Relaxed structures from a DFT study of the ligand transfer F* + BBr3 → Br* + BFBr2, which hands Br to a top Hf atom (originally bonded to 6 F) on amorphous HfF4

They can include metastable forms and reference structures, such as a clean host or a free molecule. Learned potentials proposed many of the starting structures, and made any amorphous part.

A slab (BBr3F84Hf21), relaxed in r2SCAN+rVV10 with the first 41 atoms held:
109
Lattice="11.8 0 0 0 11.8 0 0 0 27.5" pbc="T T F"
F 5.717 9.584 6
F 1.492 7.548 6.907
F 9.397 2.659 7.144
F 1.214 11.111 7.293
F 5.964 4.958 7.647
F 2.848 3.16 7.697
F 9.274 11.02 7.718
F 5.382 11.571 7.737
F 3.58 6.214 7.822
F 3.494 8.928 7.803
Hf 5.394 9.531 7.841
F 5.854 7.575 8.051
F 11.416 1.073 8.326
F 5.754 2.096 8.572
F 0.294 3.442 8.555
F 7.288 9.639 8.612
F 8.407 6.707 8.658
Hf 2.073 7.484 8.687
Hf 10.201 2.698 8.822
F 10.072 4.825 8.817
F 11.653 7.276 8.796
F 3.118 0.094 8.944
F 1.584 5.478 9.087
Hf 5.205 5.897 9.073
Hf 1.021 11.507 9.11
F 1.482 9.423 9.271
Hf 2.189 3.504 9.42
Hf 8.826 10.73 9.517
Hf 5.036 0.693 9.615
F 9.318 0.978 9.594
F 9.474 8.8 9.646
Hf 9.971 6.732 9.745
F 4.931 10.3 9.732
F 11.016 10.793 9.744
F 8.427 3.249 9.844
F 3.878 7.447 9.807
F 1.375 1.622 9.867
F 7.02 11.754 9.894
F 3.743 4.77 10.005
F 3.712 2.307 10.123
F 6.196 4.356 10.172
F 6.256 6.862 10.546
F 10.855 2.764 10.876
F 1.651 7.343 10.859
F 10.9 5.327 10.992
F 1.732 11.201 11.124
F 6.02 1.93 11.158
F 11.078 7.76 11.243
F 1.286 3.804 11.297
F 8.697 6.657 11.356
F 4.163 0.223 11.466
F 7.407 8.935 11.468
Hf 7.332 3.411 11.559
F 9.022 11.058 11.596
F 8.398 1.663 12.018
F 11.285 0.403 12.124
F 9.135 4.093 12.212
F 6.871 5.19 12.425
Hf 7.009 7.318 12.44
Hf 11.335 3.985 12.477
F 2.307 9.221 12.496
Hf 0.797 7.762 12.638
F 0.641 5.71 12.804
F 5.065 7.026 12.836
F 11.552 9.547 12.817
Hf 2.908 11.138 12.786
F 4.673 10.082 12.854
F 2.344 1.349 12.959
Hf 9.668 0.506 13.12
F 4.021 4.382 13.289
F 10.496 2.398 13.46
F 6.715 2.908 13.493
F 2.536 6.916 13.499
F 10.81 7.294 13.643
F 1.089 3.36 13.741
F 4.549 1.334 13.816
F 6.726 8.778 13.899
F 8.333 6.844 13.953
F 9.484 10.458 14.026
F 1.262 11.089 14.021
F 6.593 11.487 13.98
F 10.486 4.901 14.141
Hf 3.047 2.806 14.301
F 8.359 1.256 14.615
Hf 4.042 6.183 14.676
F 0.953 8.53 14.65
F 10.931 0.307 14.791
F 3.527 10.85 14.78
F 5.904 5.81 14.908
F 4.32 8.317 14.879
Hf 5.424 10.012 14.899
Hf 11.432 10.1 14.893
Hf 6.338 1.568 15.036
F 2.768 4.59 15.279
Hf 9.931 6.528 15.326
F 4.865 2.99 15.43
F 10.196 8.603 15.615
F 2.426 1.82 15.767
F 5.426 0.032 16.026
F 11.576 6.349 16.201
F 6.304 9.409 16.449
F 3.653 6.551 16.479
Br 8.793 4.494 16.567
F 0.217 10.398 16.644
F 6.984 2.057 16.721
F 8.536 7.232 16.833
B 8.2 6.266 17.875
Br 6.324 6.179 18.236
Br 9.475 6.358 19.322

A slab (BBr3F84Hf21), relaxed in r2SCAN+rVV10 with the first 41 atoms held:
109
Lattice="11.8 0 0 0 11.8 0 0 0 27.5" pbc="T T F"
F 5.717 9.584 6
F 1.492 7.548 6.907
F 9.397 2.659 7.144
F 1.214 11.111 7.293
F 5.964 4.958 7.647
F 2.848 3.16 7.697
F 9.274 11.02 7.718
F 5.382 11.571 7.737
F 3.58 6.214 7.822
F 3.494 8.928 7.803
Hf 5.394 9.531 7.841
F 5.854 7.575 8.051
F 11.416 1.073 8.326
F 5.754 2.096 8.572
F 0.294 3.442 8.555
F 7.288 9.639 8.612
F 8.407 6.707 8.658
Hf 2.073 7.484 8.687
Hf 10.201 2.698 8.822
F 10.072 4.825 8.817
F 11.653 7.276 8.796
F 3.118 0.094 8.944
F 1.584 5.478 9.087
Hf 5.205 5.897 9.073
Hf 1.021 11.507 9.11
F 1.482 9.423 9.271
Hf 2.189 3.504 9.42
Hf 8.826 10.73 9.517
Hf 5.036 0.693 9.615
F 9.318 0.978 9.594
F 9.474 8.8 9.646
Hf 9.971 6.732 9.745
F 4.931 10.3 9.732
F 11.016 10.793 9.744
F 8.427 3.249 9.844
F 3.878 7.447 9.807
F 1.375 1.622 9.867
F 7.02 11.754 9.894
F 3.743 4.77 10.005
F 3.712 2.307 10.123
F 6.196 4.356 10.172
F 6.272 6.844 10.542
F 10.859 2.773 10.875
F 1.656 7.34 10.864
F 10.9 5.327 10.993
F 1.738 11.202 11.122
F 6.018 1.924 11.163
F 1.288 3.809 11.299
F 11.079 7.759 11.252
F 8.683 6.653 11.352
F 4.164 0.234 11.464
Hf 7.337 3.4 11.545
F 7.387 8.899 11.545
F 9.025 11.042 11.593
F 8.409 1.653 11.998
F 11.302 0.402 12.097
F 9.135 4.087 12.207
F 6.865 5.17 12.41
Hf 11.331 3.994 12.484
Hf 6.97 7.276 12.497
F 2.319 9.224 12.5
Hf 0.803 7.772 12.637
F 4.96 7.115 12.68
F 0.628 5.715 12.81
F 11.569 9.56 12.81
Hf 2.912 11.15 12.779
F 4.67 10.106 12.86
F 2.366 1.368 12.971
Hf 9.687 0.501 13.097
F 4.144 4.411 13.288
F 10.514 2.39 13.446
F 6.753 2.913 13.493
F 2.518 6.904 13.526
F 1.111 3.377 13.74
F 10.853 7.307 13.672
F 4.576 1.379 13.803
F 8.42 6.906 13.937
F 6.685 8.767 13.949
F 9.507 10.46 14.024
F 1.272 11.11 14.017
F 6.588 11.479 13.991
F 10.438 4.875 14.162
Hf 3.079 2.844 14.295
F 8.378 1.23 14.576
Hf 4.121 6.228 14.568
F 6.078 6.158 14.592
F 0.98 8.561 14.652
F 10.948 0.321 14.774
F 4.239 8.358 14.829
F 3.534 10.911 14.783
Hf 5.402 10.027 14.913
Hf 11.453 10.122 14.886
Hf 6.369 1.575 15.027
F 2.807 4.661 15.208
Hf 9.956 6.541 15.34
F 4.905 3.016 15.428
F 10.234 8.608 15.599
F 2.471 1.879 15.773
F 5.453 0.063 16.042
F 8.617 4.97 16.012
F 11.631 6.198 16.109
F 3.998 6.462 16.425
F 6.178 9.389 16.503
F 0.213 10.413 16.648
F 7.118 2.096 16.655
B 8.287 5.043 17.463
Br 8.833 7.146 17.681
Br 6.398 4.909 17.814
Br 9.537 3.933 18.444

A slab (BBr3F84Hf21), relaxed in r2SCAN+rVV10 with the first 41 atoms held:
109
Lattice="11.8 0 0 0 11.8 0 0 0 27.5" pbc="T T F"
F 5.717 9.584 6
F 1.492 7.548 6.907
F 9.397 2.659 7.144
F 1.214 11.111 7.293
F 5.964 4.958 7.647
F 2.848 3.16 7.697
F 9.274 11.02 7.718
F 5.382 11.571 7.737
F 3.58 6.214 7.822
F 3.494 8.928 7.803
Hf 5.394 9.531 7.841
F 5.854 7.575 8.051
F 11.416 1.073 8.326
F 5.754 2.096 8.572
F 0.294 3.442 8.555
F 7.288 9.639 8.612
F 8.407 6.707 8.658
Hf 2.073 7.484 8.687
Hf 10.201 2.698 8.822
F 10.072 4.825 8.817
F 11.653 7.276 8.796
F 3.118 0.094 8.944
F 1.584 5.478 9.087
Hf 5.205 5.897 9.073
Hf 1.021 11.507 9.11
F 1.482 9.423 9.271
Hf 2.189 3.504 9.42
Hf 8.826 10.73 9.517
Hf 5.036 0.693 9.615
F 9.318 0.978 9.594
F 9.474 8.8 9.646
Hf 9.971 6.732 9.745
F 4.931 10.3 9.732
F 11.016 10.793 9.744
F 8.427 3.249 9.844
F 3.878 7.447 9.807
F 1.375 1.622 9.867
F 7.02 11.754 9.894
F 3.743 4.77 10.005
F 3.712 2.307 10.123
F 6.196 4.356 10.172
F 6.283 6.858 10.516
F 10.869 2.757 10.871
F 1.666 7.341 10.865
F 10.91 5.318 10.995
F 1.703 11.222 11.128
F 6.031 1.942 11.171
F 11.089 7.753 11.242
F 1.314 3.76 11.311
F 8.687 6.685 11.344
F 4.129 0.249 11.479
Hf 7.352 3.421 11.55
F 7.365 8.948 11.467
F 9.016 11.053 11.599
F 8.415 1.67 12.023
F 11.286 0.363 12.127
F 9.167 4.097 12.23
F 6.908 5.22 12.369
Hf 11.366 3.972 12.471
Hf 6.952 7.34 12.458
F 2.267 9.236 12.5
F 4.913 7.207 12.597
Hf 0.799 7.754 12.639
F 0.708 5.681 12.755
F 11.5 9.511 12.842
Hf 2.853 11.165 12.795
F 4.599 10.115 12.87
Hf 9.668 0.492 13.121
F 2.378 1.367 13.086
F 4.23 4.495 13.306
F 10.549 2.367 13.439
F 6.803 2.995 13.51
F 2.519 6.957 13.584
F 10.902 7.184 13.655
F 4.629 1.564 13.807
F 1.139 3.395 13.763
F 8.495 7.199 13.853
F 6.652 8.903 13.853
F 6.541 11.595 13.947
F 9.44 10.447 14.047
F 1.237 11.038 14.067
F 10.56 4.807 14.208
Hf 3.106 2.932 14.346
F 6.192 6.383 14.394
Hf 4.205 6.304 14.502
F 8.382 1.257 14.621
F 0.925 8.535 14.679
F 10.921 0.273 14.788
F 3.562 11.05 14.783
F 4.258 8.415 14.886
Hf 5.416 10.125 14.886
Hf 11.368 10.053 14.913
Hf 6.39 1.701 15.063
F 2.813 4.793 15.164
Hf 9.812 6.429 15.237
F 4.924 3.151 15.478
F 8.373 5.251 15.537
F 10.137 8.502 15.591
F 2.54 1.971 15.84
F 0.088 6.169 15.895
F 5.511 0.16 16.056
F 4.436 6.304 16.364
F 6.262 9.482 16.441
F 7.117 2.319 16.668
F 0.074 10.361 16.689
B 0.298 5.992 17.328
Br 0.646 4.131 17.742
Br 9.986 6.429 17.9
Br 1.468 7.359 18.024

A slab (BrF83Hf21), relaxed in r2SCAN+rVV10 with the first 41 atoms held:
105
Lattice="11.8 0 0 0 11.8 0 0 0 27.5" pbc="T T F"
F 5.717 9.584 6
F 1.492 7.548 6.907
F 9.397 2.659 7.144
F 1.214 11.111 7.293
F 5.964 4.958 7.647
F 2.848 3.16 7.697
F 9.274 11.02 7.718
F 5.382 11.571 7.737
F 3.58 6.214 7.822
F 3.494 8.928 7.803
Hf 5.394 9.531 7.841
F 5.854 7.575 8.051
F 11.416 1.073 8.326
F 5.754 2.096 8.572
F 0.294 3.442 8.555
F 7.288 9.639 8.612
F 8.407 6.707 8.658
Hf 2.073 7.484 8.687
Hf 10.201 2.698 8.822
F 10.072 4.825 8.817
F 11.653 7.276 8.796
F 3.118 0.094 8.944
F 1.584 5.478 9.087
Hf 5.205 5.897 9.073
Hf 1.021 11.507 9.11
F 1.482 9.423 9.271
Hf 2.189 3.504 9.42
Hf 8.826 10.73 9.517
Hf 5.036 0.693 9.615
F 9.318 0.978 9.594
F 9.474 8.8 9.646
Hf 9.971 6.732 9.745
F 4.931 10.3 9.732
F 11.016 10.793 9.744
F 8.427 3.249 9.844
F 3.878 7.447 9.807
F 1.375 1.622 9.867
F 7.02 11.754 9.894
F 3.743 4.77 10.005
F 3.712 2.307 10.123
F 6.196 4.356 10.172
F 6.26 6.862 10.542
F 10.86 2.77 10.877
F 1.654 7.32 10.861
F 10.911 5.335 10.998
F 1.727 11.205 11.128
F 6.021 1.931 11.161
F 11.091 7.781 11.215
F 1.279 3.82 11.301
F 8.701 6.657 11.349
F 4.155 0.226 11.473
F 7.416 8.936 11.468
Hf 7.334 3.413 11.552
F 9.021 11.049 11.597
F 8.404 1.662 12.018
F 11.283 0.406 12.117
F 9.142 4.097 12.201
F 6.876 5.196 12.41
Hf 7.017 7.321 12.444
Hf 11.323 3.982 12.486
F 2.302 9.216 12.495
Hf 0.79 7.764 12.629
F 5.061 7.058 12.821
F 11.576 9.573 12.806
Hf 2.899 11.132 12.791
F 0.59 5.713 12.865
F 4.654 10.073 12.856
F 2.346 1.333 13.007
Hf 9.667 0.491 13.117
F 4.033 4.395 13.286
F 10.492 2.387 13.458
F 6.75 2.937 13.496
F 2.528 6.915 13.489
F 10.782 7.362 13.589
F 1.081 3.359 13.741
F 4.58 1.422 13.805
F 8.357 6.862 13.924
F 6.727 8.794 13.899
F 6.565 11.518 13.949
F 9.483 10.427 14.029
F 1.281 11.045 14.072
F 10.401 4.855 14.189
Hf 3.053 2.835 14.314
F 8.364 1.224 14.612
Hf 4.06 6.211 14.662
F 0.929 8.505 14.658
F 10.938 0.281 14.775
F 5.924 5.823 14.846
F 3.582 10.947 14.783
F 4.305 8.359 14.873
Hf 5.445 10.043 14.895
Hf 11.413 10.07 14.894
Hf 6.354 1.627 15.043
F 2.76 4.639 15.258
Hf 9.978 6.526 15.31
F 4.858 3.03 15.456
F 10.163 8.559 15.679
F 2.438 1.866 15.793
F 5.516 0.081 16.057
F 11.667 6.269 16.091
F 3.795 6.535 16.493
F 6.301 9.423 16.451
F 7.083 2.296 16.628
F 0.16 10.381 16.655
Br 8.418 5.788 17.063

A slab (BBr3F84Hf21), relaxed in r2SCAN+rVV10 with the first 41 atoms held:
109
Lattice="11.8 0 0 0 11.8 0 0 0 27.5" pbc="T T F"
F 5.717 9.584 6
F 1.492 7.548 6.907
F 9.397 2.659 7.144
F 1.214 11.111 7.293
F 5.964 4.958 7.647
F 2.848 3.16 7.697
F 9.274 11.02 7.718
F 5.382 11.571 7.737
F 3.58 6.214 7.822
F 3.494 8.928 7.803
Hf 5.394 9.531 7.841
F 5.854 7.575 8.051
F 11.416 1.073 8.326
F 5.754 2.096 8.572
F 0.294 3.442 8.555
F 7.288 9.639 8.612
F 8.407 6.707 8.658
Hf 2.073 7.484 8.687
Hf 10.201 2.698 8.822
F 10.072 4.825 8.817
F 11.653 7.276 8.796
F 3.118 0.094 8.944
F 1.584 5.478 9.087
Hf 5.205 5.897 9.073
Hf 1.021 11.507 9.11
F 1.482 9.423 9.271
Hf 2.189 3.504 9.42
Hf 8.826 10.73 9.517
Hf 5.036 0.693 9.615
F 9.318 0.978 9.594
F 9.474 8.8 9.646
Hf 9.971 6.732 9.745
F 4.931 10.3 9.732
F 11.016 10.793 9.744
F 8.427 3.249 9.844
F 3.878 7.447 9.807
F 1.375 1.622 9.867
F 7.02 11.754 9.894
F 3.743 4.77 10.005
F 3.712 2.307 10.123
F 6.196 4.356 10.172
F 6.272 6.849 10.535
F 10.865 2.769 10.874
F 1.666 7.329 10.869
F 10.915 5.331 10.998
F 1.719 11.216 11.134
F 6.022 1.93 11.169
F 11.095 7.778 11.226
F 1.298 3.794 11.307
F 8.683 6.658 11.334
F 4.144 0.236 11.48
Hf 7.344 3.407 11.54
F 7.388 8.913 11.531
F 9.02 11.053 11.593
F 8.409 1.659 12.018
F 11.29 0.395 12.118
F 9.152 4.092 12.212
F 6.878 5.184 12.374
Hf 11.341 3.985 12.479
Hf 6.968 7.291 12.492
F 2.296 9.229 12.505
F 4.929 7.187 12.645
Hf 0.796 7.772 12.633
F 0.65 5.701 12.816
F 11.554 9.56 12.832
Hf 2.88 11.151 12.8
F 4.634 10.099 12.879
Hf 9.673 0.492 13.116
F 2.374 1.357 13.058
F 4.183 4.467 13.291
F 10.521 2.383 13.451
F 6.789 2.969 13.502
F 2.515 6.948 13.566
F 10.858 7.293 13.613
F 4.617 1.514 13.807
F 1.113 3.382 13.751
F 8.462 6.96 13.866
F 6.689 8.824 13.927
F 9.475 10.436 14.011
F 6.557 11.552 13.957
F 1.267 11.048 14.082
F 10.458 4.845 14.197
Hf 3.089 2.906 14.323
Hf 4.169 6.273 14.524
F 6.144 6.257 14.45
F 8.376 1.243 14.614
F 0.921 8.53 14.681
F 10.933 0.284 14.785
F 3.587 11.016 14.792
F 4.271 8.396 14.899
Hf 5.438 10.087 14.902
Hf 11.385 10.074 14.918
Hf 6.381 1.672 15.049
F 2.789 4.752 15.168
Hf 9.967 6.502 15.306
F 4.9 3.121 15.456
F 10.142 8.536 15.637
F 2.502 1.967 15.824
F 5.523 0.141 16.065
F 11.594 6.275 16.219
F 4.311 6.329 16.395
F 6.283 9.489 16.485
F 7.111 2.381 16.617
F 0.161 10.364 16.678
F 8.985 10.827 16.753
Br 8.297 5.593 16.88
B 8.643 10.539 18.004
Br 9.293 8.945 18.793
Br 7.554 11.765 18.945

A slab (BBr3F84Hf21), relaxed in r2SCAN+rVV10 with the first 41 atoms held:
109
Lattice="11.8 0 0 0 11.8 0 0 0 27.5" pbc="T T F"
F 5.717 9.584 6
F 1.492 7.548 6.907
F 9.397 2.659 7.144
F 1.214 11.111 7.293
F 5.964 4.958 7.647
F 2.848 3.16 7.697
F 9.274 11.02 7.718
F 5.382 11.571 7.737
F 3.58 6.214 7.822
F 3.494 8.928 7.803
Hf 5.394 9.531 7.841
F 5.854 7.575 8.051
F 11.416 1.073 8.326
F 5.754 2.096 8.572
F 0.294 3.442 8.555
F 7.288 9.639 8.612
F 8.407 6.707 8.658
Hf 2.073 7.484 8.687
Hf 10.201 2.698 8.822
F 10.072 4.825 8.817
F 11.653 7.276 8.796
F 3.118 0.094 8.944
F 1.584 5.478 9.087
Hf 5.205 5.897 9.073
Hf 1.021 11.507 9.11
F 1.482 9.423 9.271
Hf 2.189 3.504 9.42
Hf 8.826 10.73 9.517
Hf 5.036 0.693 9.615
F 9.318 0.978 9.594
F 9.474 8.8 9.646
Hf 9.971 6.732 9.745
F 4.931 10.3 9.732
F 11.016 10.793 9.744
F 8.427 3.249 9.844
F 3.878 7.447 9.807
F 1.375 1.622 9.867
F 7.02 11.754 9.894
F 3.743 4.77 10.005
F 3.712 2.307 10.123
F 6.196 4.356 10.172
F 6.259 6.86 10.545
F 10.862 2.782 10.871
F 1.649 7.315 10.864
F 10.916 5.342 11.002
F 1.73 11.205 11.127
F 6.024 1.933 11.165
F 11.089 7.793 11.215
F 1.286 3.821 11.303
F 8.7 6.659 11.35
F 4.158 0.225 11.477
F 7.409 8.931 11.481
Hf 7.339 3.413 11.551
F 9.018 11.04 11.593
F 8.411 1.662 12.012
F 11.28 0.422 12.056
F 9.146 4.1 12.201
F 6.872 5.194 12.41
Hf 11.333 3.983 12.484
Hf 7.013 7.314 12.453
F 2.297 9.206 12.486
Hf 0.781 7.766 12.632
F 5.052 7.067 12.817
F 11.564 9.576 12.831
Hf 2.9 11.12 12.79
F 0.594 5.714 12.87
F 4.652 10.06 12.857
F 2.355 1.319 13.038
Hf 9.687 0.485 13.095
F 4.045 4.402 13.303
F 10.507 2.385 13.447
F 6.774 2.946 13.502
F 2.523 6.917 13.5
F 10.769 7.346 13.581
F 1.1 3.363 13.743
F 4.603 1.449 13.797
F 8.356 6.851 13.934
F 6.729 8.787 13.914
F 6.565 11.522 13.942
F 9.486 10.438 14.02
F 1.303 11.006 14.081
F 10.411 4.841 14.194
Hf 3.068 2.837 14.327
F 8.383 1.218 14.596
F 11.004 0.283 14.705
Hf 4.061 6.223 14.663
F 0.907 8.491 14.663
F 5.934 5.858 14.834
F 3.607 10.978 14.778
F 4.291 8.372 14.873
Hf 5.45 10.044 14.897
Hf 11.404 10.072 14.922
Hf 6.373 1.621 15.032
F 2.778 4.64 15.277
Hf 9.984 6.512 15.308
F 4.887 3.023 15.474
F 10.168 8.543 15.688
F 2.453 1.885 15.819
F 5.539 0.082 16.06
F 11.674 6.257 16.089
F 3.811 6.544 16.498
F 6.275 9.422 16.468
F 7.127 2.238 16.635
F 0.268 10.36 16.651
F 9.359 11.109 16.678
Br 8.449 5.712 17.06
B 9.352 0.145 17.717
Br 10.514 1.637 17.699
Br 8.157 11.57 19.129

A slab (BrF83Hf21), relaxed in r2SCAN+rVV10 with the first 41 atoms held:
105
Lattice="11.8 0 0 0 11.8 0 0 0 27.5" pbc="T T F"
F 5.717 9.584 6
F 1.492 7.548 6.907
F 9.397 2.659 7.144
F 1.214 11.111 7.293
F 5.964 4.958 7.647
F 2.848 3.16 7.697
F 9.274 11.02 7.718
F 5.382 11.571 7.737
F 3.58 6.214 7.822
F 3.494 8.928 7.803
Hf 5.394 9.531 7.841
F 5.854 7.575 8.051
F 11.416 1.073 8.326
F 5.754 2.096 8.572
F 0.294 3.442 8.555
F 7.288 9.639 8.612
F 8.407 6.707 8.658
Hf 2.073 7.484 8.687
Hf 10.201 2.698 8.822
F 10.072 4.825 8.817
F 11.653 7.276 8.796
F 3.118 0.094 8.944
F 1.584 5.478 9.087
Hf 5.205 5.897 9.073
Hf 1.021 11.507 9.11
F 1.482 9.423 9.271
Hf 2.189 3.504 9.42
Hf 8.826 10.73 9.517
Hf 5.036 0.693 9.615
F 9.318 0.978 9.594
F 9.474 8.8 9.646
Hf 9.971 6.732 9.745
F 4.931 10.3 9.732
F 11.016 10.793 9.744
F 8.427 3.249 9.844
F 3.878 7.447 9.807
F 1.375 1.622 9.867
F 7.02 11.754 9.894
F 3.743 4.77 10.005
F 3.712 2.307 10.123
F 6.196 4.356 10.172
F 6.276 6.847 10.533
F 10.864 2.77 10.876
F 1.663 7.325 10.863
F 10.912 5.329 10.995
F 1.72 11.217 11.131
F 6.021 1.928 11.169
F 11.093 7.775 11.229
F 1.292 3.806 11.307
F 8.685 6.656 11.335
F 4.147 0.241 11.476
Hf 7.342 3.404 11.541
F 7.391 8.91 11.533
F 9.024 11.046 11.599
F 8.41 1.655 12.018
F 11.288 0.402 12.118
F 9.149 4.09 12.209
F 6.878 5.179 12.376
Hf 11.332 3.988 12.482
Hf 6.97 7.288 12.493
F 2.305 9.229 12.496
F 4.934 7.177 12.638
Hf 0.802 7.777 12.627
F 0.621 5.714 12.828
F 11.574 9.576 12.812
Hf 2.886 11.155 12.792
F 4.637 10.103 12.869
F 2.373 1.364 13.039
Hf 9.673 0.49 13.118
F 4.184 4.457 13.285
F 10.512 2.386 13.457
F 6.79 2.956 13.503
F 2.516 6.931 13.538
F 10.857 7.351 13.631
F 1.106 3.384 13.748
F 4.609 1.497 13.807
F 8.465 6.961 13.871
F 6.683 8.816 13.928
F 9.483 10.431 14.035
F 6.556 11.541 13.964
F 1.271 11.064 14.069
F 10.435 4.867 14.189
Hf 3.085 2.901 14.316
F 6.142 6.249 14.451
Hf 4.168 6.268 14.516
F 8.374 1.23 14.618
F 0.953 8.539 14.671
F 10.936 0.282 14.783
F 3.575 11.004 14.785
F 4.246 8.386 14.869
Hf 5.423 10.074 14.903
Hf 11.412 10.071 14.902
Hf 6.372 1.656 15.05
F 2.788 4.746 15.161
Hf 9.974 6.528 15.313
F 4.902 3.111 15.451
F 10.161 8.562 15.691
F 2.498 1.956 15.812
F 5.511 0.125 16.063
F 11.626 6.277 16.175
F 4.301 6.332 16.387
F 6.212 9.449 16.49
F 7.103 2.319 16.639
F 0.164 10.386 16.662
Br 8.325 5.68 16.937
